DFT results

Si(111), with one H on each top Si atom, after replacing 7.8 H per nm² by I, 1.15 nm² cell | r²SCAN+rVV10 (remark: from a provisional projection) | mean ICOHP of the intact Si–Si back bonds before modification, for surface Si bonded to 1 I of the added atoms -5.55 eV | ⟨ICOHP⟩ of intact Si–Si backbonds, after modification, surface Si with 1 added I -5.49 eV